Simulation summary

1. amorphous In-Zn-O with In:Zn = 2:1, O atom (bonded to 3 In and 1 Zn at 2.05 to 2.57 Å), quenched structure 4, no defects: r²SCAN with semicore states (remark: such values missed their lab check; a learned potential made the glass) quadrupole coupling C_Q of ¹⁷O -3.30 MHz
2. V_O + 2F defect close to the interface of SiO$_{2}$ on the polar faces of Al$_{0.25}$Ga$_{0.75}$N, a-SiO$_{2}$, 1.0 Å from interface 1 on metal-polar Al$_{0.25}$Ga$_{0.75}$N(0001): HSE06 (remark: one site in one model; this method missed its lab check) isotropic N-14 hyperfine coupling of the atom with the most spin (charge state +1) 32.9 MHz
3. hafnium zirconate (Pc, no. 7), silicon–tungsten defect pair (Si$_{\mathrm{Hf}}$–W$_{\mathrm{Hf}}$), polar orthorhombic phase, Hf and Zr in alternate (001) planes, charge 0, spin 1, about C1 symmetry, nucleus: Zr with 7 O at 2.06 to 2.26 Å, 3.35 Å from the atom with the most spin: HSE06 (remark: not checked against measurements) quadrupole coupling eQVzz/h of ⁹¹Zr -18.9 MHz, field-gradient asymmetry η 0.82
4. amorphous In-Ga-O with In:Ga = 1:1, Ga atom (bonded to 6 O at 1.93 to 2.16 Å), quenched structure 5, no defects: LAK on r²SCAN geometries (remark: such values missed their lab check; a learned potential made the glass) quadrupole coupling C_Q of ⁷¹Ga 13.3 MHz
5. 4H-SiC (P63mc), Al on Si's site next to a vacancy of Si, on the hexagonal site of Si and the quasi-cubic site of Si, net spin 3 μB at charge -2 and 2 μB at charge -3: HISS (remark: the spin is unsure; the pair isn't bound at some charges; such values missed their lab check) emission width at 0 K (hole capture at charge -3) 0.41 eV
6. TiN(111)/orthorhombic Hf$_{0.5}$Zr$_{0.5}$O$_{2}$/TiN(111) stack with 5.6 additional O atoms per nm², Ti atom (bonded to 3 N at 2.07 to 2.13 Å and 2 O at 2.13 to 2.20 Å; 2.1 Å from the defect's centre; in the electrode's outer plane that the polarization points towards) at an O vacancy (1.5 Å outside the electrode's outer plane that the polarization points towards) in a stack: r²SCAN ΔSCF (remark: atoms' shifts narrowly missed their lab check; one small model of the interface; the oxide has a head-to-head domain wall; includes a wider rearrangement of the stack; atoms move off their sites) core-level Ti 2p binding-energy shift (relative to the same atom without the defect) -0.28 eV
7. bixbyite In2O3 (Ia-3), N on O's site next to Zn on In's site, charge -1, spin 1/2, on the In site with 6 O at a mean 2.19 Å, about C1 symmetry, nucleus: N with 3 In at 2.11 to 2.16 Å, part of the defect and with the most spin: HSE06 isotropic ¹⁴N hyperfine coupling a 27.1 MHz, axial ¹⁴N hyperfine coupling b (A∥ = a + 2b) 38.9 MHz, quadrupole coupling eQVzz/h of ¹⁴N 4.83 MHz, field-gradient asymmetry η 0.05, net spin on the atom (in its Voronoi cell) 0.890 electrons, net s spin on the atom (in its PAW sphere) 0.021 electrons
8. cubic indium(III) phosphide (F-43m, no. 216), oxygen–silicon defect pair (O$_{\mathrm{P}}$–Si$_{\mathrm{In}}$), charge 0, Cs symmetry, local vibrational mode: the 4th highest of 8: r2SCAN (remark: may lie within the host's longitudinal optical band) isotope shift of the harmonic wavenumber (¹⁸O in place of ¹⁶O at the defect's O) -2.2 cm-1, isotope shift of the harmonic wavenumber (³⁰Si in place of ²⁸Si at the defect's Si) -3.4 cm-1
9. atomic N adsorbed on fluorinated monoclinic ZrO2(001), with 7.5 bridging F per nm², adsorbate surface density 0.93 × 10¹⁸ m⁻²: r²SCAN+rVV10 (remark: a bond of the surface opens) net Bader charge on the adsorbate -0.52 e, vacuum level shift on adsorption 0.15 eV, magnitude of the adsorbate's Hirshfeld spin moment 0.44 μB
10. decomposition of surface-bound CH$_{3}$CH(CH$_{3}$)OH to surface-bound CH$_{3}$CH(CH$_{3}$)O and H on Ru(0001) with 9.8 coadsorbed CO per nm², lateral cell area: 1.02 nm²: harmonic transition-state theory on r²SCAN+rVV10//rev-vdW-DF2 (remark: the same calculation in rev-vdW-DF2 missed its lab check on clean surfaces' barriers; the barrier may be too high, as the path starts above the reactants' lowest state; may be too fast, as any rise to the separated fragments isn't counted) log10 of the forward rate constant in s⁻¹ (200 °C) 3.6, log10 of the forward rate constant in s⁻¹ (300 °C) 5.2, log10 of the forward rate constant in s⁻¹ (400 °C) 6.3
11. W deposition via W(CO)$_{6}$(g) + 18/5 CH$_{3}$CH(CH$_{3}$)OH(g) → W(s) + 24/5 CH$_{3}$C(CH$_{3}$)O(g) + 12/5 CO$_{2}$(g): ωB97M(2) with measured sublimation enthalpies (remark: the same calculation in ωB97M-V missed its lab check) reaction enthalpy at 298 K -0.13 eV
12. stack of two MoSSe monolayers with opposing dipoles (S-Mo-Se/Se-Mo-S) in the AbA BcB arrangement, under +2% biaxial strain, stacking listed bottom to top, anions in uppercase: r²SCAN+rVV10 (remark: not checked against measurements) calculated band gap 1.0 eV
13. a free-standing (001) film of 6 cation layers cut from polar orthorhombic (Pca21) Hf0.5Zr0.5O2, polar axis c, Hf and Zr in alternate planes, 1×2 cell, with 2 × (OH⁻ added on the positive face and H⁺ added on the negative face), doped with 1 Ce for Hf per 53 Å² cell, dopants in the middle layers: LDA on r²SCAN+rVV10 geometries (remark: not checked against measurements; sensitive to the arrangement of H; its sign can depend on which middle layer the dopants took) change on doping in the vacuum-level step (polarization's positive face minus polarization's negative face) 0.13 eV
14. the sublimation 1/2 Mg2(C8H17N2)4(s) → MgC16H34N4(g) (C8H17N2 has SMILES CC[N-]C(C)=NC(C)(C)C), molecular crystal, space group P21/c, 4 formula units per primitive cell, an ordered model of a disordered crystal: PBE0-D4//rev-vdW-DF2 (remark: the same calculation in rev-vdW-DF2 missed its lab check on differences between like compounds) static sublimation energy (no vibrations) 125.2 kJ/mol, sublimation enthalpy at 298 K (estimated as the static energy minus 2RT) 120.3 kJ/mol
15. bare Ir(111), band of the antisymmetric C-H stretch of CH3 bonded to N (the 3rd highest in wavenumber of 3 such; 2 modes per cell) at the reacting site after the step Ti(NMe2)4 → Ti(NMe2)3* + NMe2*, 1.0 nm² cell: r²SCAN+rVV10 (remark: the product may have lower forms) mean length of the stretching bonds 1.103 Å, Cartesian force constant between the bond's two atoms (along the bond) 26.8 eV/Å²
16. hexagonal gallium(III) nitride, scandium–fluorine defect pair (Sc$_{\mathrm{Ga}}$–F$_{\mathrm{i}}$), charge 0, spin 1/2, about Cs symmetry, nucleus: Ga with 4 N at 1.89 to 1.96 Å, 1.89 Å from the atom with the most spin: HSE06 (remark: this charge is never the stable one; the isotropic part lacks core polarization) isotropic ⁶⁹Ga hyperfine coupling a -103 MHz, axial ⁶⁹Ga hyperfine coupling b (A∥ = a + 2b) 2.86 MHz
17. amorphous In-Ga oxide (In:Ga = 2:1), O atom (of those within 4 Å) whose 1s level changes most at an O vacancy (charge +2): LAK with a full core hole on r²SCAN geometries (remark: such values missed their lab check; a learned potential made the glass; some sites aren't minima in HSE06; some sites include a lasting rearrangement of the glass) shift of the onset of the O K-edge absorption (relative to the same atom without the defect, mean over 35 sites) -0.15 eV, shift of the onset of the O K-edge absorption (relative to the same atom without the defect, lowest of 35 sites) -1.04 eV, shift of the onset of the O K-edge absorption (relative to the same atom without the defect, highest of 35 sites) 0.69 eV, scatter (1σ) of the shift of the onset of the O K-edge absorption (over 35 sites) 0.46 eV, shift of the onset of the O K-edge absorption (relative to the same atom without the defect, mean over the 11 sites where it's bonded to 2 In and 1 Ga) -0.30 eV, shift of the onset of the O K-edge absorption (relative to the same atom without the defect, mean over the 7 sites where it's bonded to 2 In and 2 Ga) -0.09 eV
18. (110) face of bare tantalum, ordered monolayer of the alkyne C14H26 (R-C≡CH → RCC* + ½ H2, R = dodecyl), packing density 3.72 molecules/nm², 2 per supercell: rev-vdW-DF2 (remark: this kind of calculation missed its lab check; such changes were mostly too negative) change in work function on coating -1.01 eV
19. thermal ALD recipe for Ni$_{2}$Al$_{3}$ that doses Ni(Me-amd)2, Al(CH$_{3}$)$_{3}$ and H$_{2}$ in that order onto the Al-terminated Ni$_{2}$Al$_{3}$(10-11) substrate, doses: 10 Pa for 2 s then 100 Pa for 10 s then 100 Pa for 10 s, with 5 s purges, Me-amd: N,N'-dimethylacetamidinate: a mean-field microkinetic model on optB88-vdW//rev-vdW-DF2 (worse than guessing on published processes) (remark: this model missed its lab check; growth from the precursor alone may be false; the precursor already loosens a ligand as it lands; the model has no sink for the precursor's carbon, so any that stays limits growth; saturation is unsure, as dense layers rebuild the surface; no growth of Ni2Al3, with solid C favoured; that may be false, as this functional puts deposition too far uphill; not yet steady) net Al growth per cycle (100 °C) 0.00 atoms/nm², net Ni growth per cycle (100 °C) 0.0057 atoms/nm², net Al growth per cycle (200 °C) 0.063 atoms/nm², net Ni growth per cycle (200 °C) 0.10 atoms/nm²
20. gaseous MoH(NH2)2Cp(CO)2: ωB97X-D3(BJ) dipole moment 1.64 D
21. bcc Mo(110) / 9 atomic planes of O-terminated monoclinic MoO2(010) / bcc Mo(110) junction, written from the bottom layer up, lattice-matched with 12:3:12 surface cells, strains up to 2.8%, close-packed rows misoriented by 12° at the lower interface and 12° at the upper: r2SCAN (remark: this method missed its lab check; an idealized interface; a layer is distorted or partly rebuilt; a lower structure may exist) work of adhesion (between the lower Mo and the MoO2) 3.12 J/m²
22. EtOH adsorbed on bare ZrN(100), coverage 0.73 per nm², intact: vdW-DF2 shortest bond from adsorbate O to surface Zr 2.45 Å
23. fluorine-terminated rutile SnO$_{2}$(110) at 9.3 F nm⁻², ligand transfer F* + AlCl(CH3)2 → Cl* + AlF(CH3)2, which hands Cl to a top Sn atom (originally bonded to 5 O and 1 F), A = 1.29 nm² per surface cell: HSE06-D3(BJ)//r²SCAN+rVV10 (remark: r2SCAN+rVV10 missed its lab check on barriers; a barrierless path may exist; a higher saddle may lie on the way; a lower path may exist; a structure isn't fully relaxed; its electronic state is in doubt; other bonds change too; sensitive to the slab's thickness; the path was followed in a higher electronic state; the products lie above the transition state; the saddle covers only part of the step) activation barrier (from the start of the path) 1.27 eV, transition-state energy (relative to the separated reactants) -0.68 eV
24. dissociative ionization of gaseous Cr(C$_{6}$H$_{6}$)(CO)$_{3}$ to Cr(CO)$_{3}$⁺ + C$_{6}$H$_{6}$ + 2e⁻ by electron impact: r²SCAN-D4//ωB97X-D3(BJ) (remark: not checked against measurements) thermochemical threshold energy at 0 K 9.77 eV